Task: estimate the HSE06 result for Au_Ga in alpha-gallium oxide (1 in every 16 substituted).
Answer: a 5.017 Å, lattice parameter c 13.53 Å, average distance from the impurity site to the 6 nearest atoms 2.149 Å and relative change in volume per atom 2.145 %

Q: What does r2SCAN give for Al4 Ga2 In1 P7 in Imm2, no. 44?
A: The a is 3.908 Å, the b is 3.911 Å and the lattice parameter c is 38.76 Å.

Q: What does PBEsol give for D03-ordered triiron aluminide?
A: The a is 5.660 Å.
Measurements on it find a = 5.78 Å (DO3, quoted for 25-35 at.% Al).

Q: What does PBEsol give for Rb3CrH6 in Fm-3m?
A: The a is 8.732 Å.

Q: What does r2SCAN give for Ge substituting for O (next to 6 Ba) in Ba3SiO5 in I4/mcm (1 in 20)?
A: The a is 7.496 Å, the lattice parameter c is 11.46 Å, the average distance from the impurity site to the 6 nearest atoms is 3.047 Å and the relative change in volume per atom is 7.225 %.

Task: estimate the HSE06 result for F6 Hg1 Rb1 Sc1 in P312, no. 149.
Answer: a 5.926 Å

Q: What does PBEsol give for Pb20 S15 Se6 Sn1 in Cm, no. 8?
A: The a is 7.283 Å, the b is 12.63 Å and the lattice parameter c is 24.18 Å.

Task: estimate the HSE06 result for N substituting for O (site 3 of 4) in SrB4O7 in Pmn21 (1 in 28).
Answer: a 10.76 Å, b 4.445 Å, lattice parameter c 4.230 Å, average distance from the impurity site to the 2 nearest atoms 1.486 Å and relative change in volume per atom 0.724 %

Task: estimate the r2SCAN result for Pd_Al in Al12 Mn1 in Im-3, no. 204 (1 in every 24 substituted).
Answer: a 7.401 Å, average distance from the impurity site to the 11 nearest atoms 2.740 Å and relative change in volume per atom -0.741 %

Task: estimate the PBEsol result for Al1 Co6 Mo1 in P-6m2, no. 187.
Answer: a 5.020 Å and lattice parameter c 4.048 Å

Q: What does r2SCAN give for Si_In in ordered In0.25Ga0.75As in P3m1, no. 156 (1 in every 4 substituted)?
A: The a is 4.066 Å, the lattice parameter c is 13.33 Å, the average distance from the impurity site to the 4 nearest atoms is 2.400 Å and the relative change in volume per atom is -1.250 %.

Q: What does r2SCAN give for Fe substituting for Pt in ZrPtSi in P63mc (1 in 12)?
A: The a is 4.184 Å, the lattice parameter c is 6.737 Å, the average distance from the impurity site to the 7 nearest atoms is 2.494 Å and the relative change in volume per atom is -0.994 %.

Q: What does r2SCAN+D3(BJ) give for S_N in C3 N1 in Cmmm, no. 65 (with 12.5% sulfur)?
A: The a is 4.254 Å, the b is 7.364 Å, the lattice parameter c is 6.316 Å, the average distance from the dopant site to its nearest neighbor is 1.495 Å and the relative change in volume per atom is -1.267 %.

Task: estimate the r2SCAN result for B1 yttrium nitride.
Answer: a 4.896 Å
When it is measured, a = 4.877 Å (NaCl type, 296 K).

Task: estimate the PBEsol result for Sc_Ta in TaV2 Laves phase in Fd-3m, no. 227 (with 25% scandium).
Answer: a 7.102 Å, average distance from the impurity site to the 16 nearest atoms 3.005 Å and relative change in volume per atom 2.185 %

Q: What does r2SCAN give for Nb_Mo (site 4 of 4) in ordered MoGe0.75Si1.25 in P4mm, no. 99 (1 in every 16 substituted)?
A: The a is 3.249 Å, the lattice parameter c is 15.98 Å, the average distance from the impurity site to the 10 nearest atoms is 2.654 Å and the relative change in volume per atom is 0.511 %.

Q: What does r2SCAN give for L12 Cu3Zn?
A: The a is 3.631 Å.

Q: What does r2SCAN give for Sc2S2Se in Immm?
A: The a is 3.763 Å, the b is 5.113 Å and the lattice parameter c is 11.86 Å.

Q: What does r2SCAN give for Pb_Sn in Ge1 Hf2 O8 Sn1 in Cmm2, no. 35 (1 in every 4 substituted)?
A: The a is 6.676 Å, the b is 6.685 Å, the lattice parameter c is 6.304 Å, the average distance from the impurity site to the 6 nearest atoms is 2.152 Å and the relative change in volume per atom is 0.954 %.

Q: What does r2SCAN+D3(BJ) give for Mg2 O4 Sn1 Zn1 in Pmm2, no. 25?
A: The a is 4.151 Å, the b is 6.829 Å and the lattice parameter c is 3.304 Å.

Q: What does r2SCAN give for Ir_Pt (next to 4 Pt and 8 W) in Pt1 W1 in Amm2, no. 38 (1 in every 18 substituted)?
A: The a is 4.489 Å, the b is 8.453 Å, the lattice parameter c is 4.846 Å, the average distance from the impurity site to the 12 nearest atoms is 2.785 Å and the relative change in volume per atom is -0.157 %.

Q: What does r2SCAN give for Cd_Zn in Al1 Y2 Zn1 in Amm2, no. 38 (1 in every 6 substituted)?
A: The a is 4.434 Å, the b is 3.827 Å, the lattice parameter c is 11.51 Å, the average distance from the impurity site to the 2 nearest atoms is 2.814 Å and the relative change in volume per atom is 1.159 %.

Q: What does r2SCAN give for Li_Ag (13-fold site) in Ag2 Al4 Cu3 Ti1 in Cm, no. 8 (1 in every 6 substituted)?
A: The a is 12.89 Å, the b is 4.158 Å, the lattice parameter c is 6.438 Å, the average distance from the impurity site to the 13 nearest atoms is 2.791 Å and the relative change in volume per atom is -0.828 %.

Task: estimate the r2SCAN result for Ta_Cu in theta-Al2Cu (with 6.25% tantalum).
Answer: a 6.061 Å, lattice parameter c 4.805 Å, average distance from the impurity site to the 10 nearest atoms 2.642 Å and relative change in volume per atom 2.185 %